Computed values

## face-centered cubic palladium, under uniaxial strain of +0.8% in the [111] direction
BLYP results
ab-plane ρ × λ: 4.760 10⁻¹⁶ Ω m²
bulk resistivity × MFP, c direction: 5.199 10⁻¹⁶ Ω m²
strain energy per atom: 0.407 meV atom⁻¹
uniaxial stress σ (positive in tension): 0.950 GPa

## IrPd3Cu4 (P4/mmm), on the lattice of IrPd3Zn4
r²SCAN-L results
DOS near EF (about ±0.2 eV): 1.238 states/eV per atom

## Lu2PdAg (P4/mmm)
r²SCAN+SOC results
computed band-gap energy: 0.00 eV

## Sr2SbI (R-3m)
DFT (LDA) results
computed band-gap energy: 0.87 eV